DFT results

[r²SCAN+rVV10] Ni(111)/Y2SiO5(001): interfacial separation = 2.00 angstrom
[r²SCAN+rVV10] Ba(110)/BaSO4(001): interfacial separation = 2.44 angstrom